1. Rb2HfCl6 (rubidium hafnium chloride), (10-11) thin film, approx. thickness: 12 Å, orientation: {111} (parent cubic basis): HSE12 calculated Eg^dir 6.005 eV
2. MnBiO4 (I41/amd), (110) surface, 10.2 Å film: DFT-LDA electron work function 5.87 eV
3. GeLa3Se2 (C2/m, monoclinic), Si dopant on a Ge site, 1 in every 5 substituted: r2SCAN meta-GGA cell parameter a 7.555 Å, cell length b 13.13 Å, unit-cell parameter c 4.379 Å, mean distance between the dopant and its 6 nearest neighbours 3.042 Å, ΔV/V (per-atom volumes) -0.050 %
4. Al4Ba7Ge9 (Fmm2, orthorhombic), Hg dopant on an Al site (4-fold site), 1 in every 8 substituted: DFT (PBEsol) density of states within about 0.4 eV of the Fermi energy 0.361 states/eV per atom
5. Pd2RhV2 (I4/mmm, tetragonal), (001) facet, 9.4-Å-thick slab: HSE06 hybrid DFT electron work function 4.35 eV
6. pseudobrookite magnesium dititanate, Si dopant on an O site (next to 2 Mg and 2 Ti), 1 in every 30 substituted: optB88-vdW cell spin magnetic moment 2 μB, largest on-site spin moment 1.084 μB
7. Sb3Te4Y8 (C2/m, monoclinic): SOGGA density of states within about 0.4 eV of the Fermi energy 0.487 states/eV per atom
8. GdH3 (P-3c1), neutral Li interstitial, 24-atom cell: DFT (PBEsol) largest displacement of a host atom 0.573 Å